First-principles data

Compound; Symmetry; Method; Result
ScHfN; R3m; LDA; bulk modulus 154 GPa
CdZrO3; Pnma; r²SCAN; bulk modulus 181 GPa
Y2Cu5Be2Al3; C2/m; r2SCAN, quasi-harmonic to first order; "mean linear thermal expansion at 300 K by r2SCAN 12.4 10⁻⁶/K; mean linear thermal expansion from 300 to 1000 K by r2SCAN 13.4 10⁻⁶/K; mean Grüneisen parameter at 300 K by r2SCAN 1.61; thermal pressure coefficient at 300 K by r2SCAN 4.05 MPa/K"
Ta2Pd2C(0001) slab; P-3m1; r²SCAN; work function 3.97 eV